Formula & Symmetry & Case & Functional & Remark & Binding energy (positive for attraction) [eV] \\
\hline
cubic copper & Fm3̄m & Rh_Cu + C_i defect complex, 108-site supercell, pair separation 4.07 Å, 1 common host neighbor, C coordinated by 6 Cu & r²SCAN & not checked against measurements; may not be converged with the k-mesh & 0.007 \\